DFT results

CBr<sub>3</sub>F<sub>3</sub>Ge (#12) | r2SCAN+D3(BJ) | electron effective mass: 1.78 m_e
SnBr<sub>2</sub>I<sub>2</sub> (#15), at 0.5 GPa | r2SCAN+D3(BJ) (remark: doubtful) | hole mass (harmonic mean over directions): 1.836 m_e